* Sn$_2$Sr (P$\bar{3}$m1), point defect Zn$_\text{Sn}$, substitution level 1/18: r2SCAN meta-GGA (remark: doubtful) substitution energy 0.43 eV
* Cu3Au-type Cu$_3$Pt, point defect Fe$_\text{Pt}$, substitution level 1/8: MACE-MPA-0 (machine-learned potential) substitution energy 1.25 eV
* ClNaO$_2$ (C2/c), point defect Br$_\text{Cl}$, substitution level 1/6: r2SCAN meta-GGA substitution energy 0.17 eV
* K$_2$Na$_2$SeTe (P4mm), point defect Ag$_\text{Na}$, substitution level 1/8: DFT (PBEsol) substitution energy 1.26 eV
* spinel S$_2$Ti, point defect Si$_\text{Ti}$, substitution level 1/16: DFT (PBEsol) substitution energy 2.62 eV
* 2H-S$_2$Ta, point defect La$_\text{Ta}$, substitution level 1/8: TM (remark: doubtful: it includes the strain energy of another functional's geometry) substitution energy 1.33 eV
* Ge$_8$MoNb$_2$Ta (Pm), point defect Ga$_\text{Ge}$ (site 1 of 8), substitution level 1/16: DFT-LDA (remark: doubtful: it includes the strain energy of another functional's geometry) substitution energy 0.67 eV
* In$_3$Pd$_4$ (R$\bar{3}$), point defect Ag$_\text{In}$, substitution level 1/12: BEEF-vdW (remark: doubtful: it includes the strain energy of another functional's geometry) substitution energy 0.70 eV
* CdIn$_2$S$_2$Se$_2$ (C2), point defect Al$_\text{In}$ (site 1 of 2), substitution level 1/10: DFT (PBEsol) substitution energy -1.04 eV
* BiCa$_2$OSbSr$_2$ (I4mm), point defect P$_\text{Bi}$, substitution level 1/5: r2SCAN+D4 substitution energy -0.32 eV
* Ni9InSb2 (P4/mmm), Sn substituting for In, 1 in 4: PET-OMat-S (machine-learned potential) substitution energy -0.41 eV
* AgBiSn (F$\bar{4}$3m), point defect Ca$_\text{Ag}$, substitution level 1/8: r2SCAN meta-GGA substitution energy -1.02 eV
* MoP$_4$TaW$_2$ (P3m1), point defect Sb$_\text{P}$ (next to 3 Mo and 3 W), substitution level 1/16: HSE06 hybrid DFT substitution energy 2.99 eV
* PNF2 (Cmc21), Ge substituting for N, 1 in 8: r2SCAN+D3(BJ) substitution energy 4.03 eV
* Sb4Te3 (R-3m), Br substituting for Te (3-fold site), 1 in 12: MS-PBEl substitution energy 0.29 eV
* Al$_2$Cu$_2$IrPtTi$_2$ (P$\bar{4}$m2), point defect Si$_\text{Al}$, substitution level 1/8: r2SCAN+rVV10 substitution energy 0.53 eV
* K2LaYO4 (P2/m), Rb substituting for K (site 2 of 2), 1 in 8: PET-MAD-S 1.6 (machine-learned potential) substitution energy 0.28 eV
* As$_3$MgRh$_4$Sr$_2$ (C222), point defect Ag$_\text{Rh}$ (site 2 of 3), substitution level 1/12: r2SCAN meta-GGA substitution energy 1.44 eV
* CSY$_2$ (P6$_3$/mmc), point defect N$_\text{C}$, substitution level 1/8: r2SCAN+SOC substitution energy -2.62 eV
* CrCu$_2$Se$_4$ (P$\bar{4}$2m), point defect Ga$_\text{Cr}$, substitution level 1/4: HSE06 hybrid DFT (remark: doubtful: it includes the strain energy of another functional's geometry) substitution energy 1.43 eV
* Ta3WO6 (R3), Ti substituting for Ta (site 3 of 3), 1 in 12: DFT (PBEsol) substitution energy -1.87 eV
* BClH$_4$Na$_2$O$_4$ (P4/nmm), point defect Te$_\text{Cl}$, substitution level 1/4: r2SCAN+rVV10 substitution energy 4.58 eV
* Ge$_2$InSr$_5$ (Fmmm), point defect Al$_\text{In}$, substitution level 1/4: r2SCAN meta-GGA substitution energy 0.98 eV
* LaCu3Ge2 (P63/mmc), Si substituting for Ge, 1 in 12: MS1 (remark: doubtful: it includes the strain energy of another functional's geometry) substitution energy 0.27 eV
* Ge$_3$O$_8$Sn (C2/m), point defect Fe$_\text{Ge}$ (site 2 of 2), substitution level 1/9: HSE06 hybrid DFT (remark: doubtful: two programs disagree under PBEsol) substitution energy 1.81 eV
* triclinic KGeTaS<sub>5</sub> (P-1, No. 2), Hf incorporated on the Ta sublattice (Hf<sub>Ta</sub>), 1 in 6: r2SCAN+rVV10 (remark: doubtful: it includes the strain energy of another functional's geometry) substitution energy -0.57 eV
* CsSe$_8$Ti$_5$ (C2/m), point defect Bi$_\text{Se}$ (site 3 of 4), substitution level 1/16: r2SCAN meta-GGA substitution energy 2.63 eV
* HfZr2PtSe8 (P2/m), As substituting for Se (next to 2 Pt and 1 Zr), 1 in 16: rev-vdW-DF2 (remark: doubtful) substitution energy 0.83 eV
* MgPtSn (P$\bar{6}$2m), point defect Ni$_\text{Pt}$ (next to 3 Mg and 6 Sn), substitution level 1/9: HSE06 hybrid DFT substitution energy 0.96 eV
* AuAg2 (I4/mmm), Pt substituting for Ag, 1 in 18: DFT-LDA (remark: doubtful: it includes the strain energy of another functional's geometry) substitution energy -0.09 eV
* Bi$_2$CaO$_4$ (C2/m), point defect Sb$_\text{Bi}$, substitution level 1/8: r2SCAN+rVV10 substitution energy -0.37 eV
* As$_2$In$_7$Sb$_5$ (C2/m), point defect Sn$_\text{As}$, substitution level 1/6: r2SCAN+SOC (remark: doubtful: it includes the strain energy of another functional's geometry) substitution energy 0.58 eV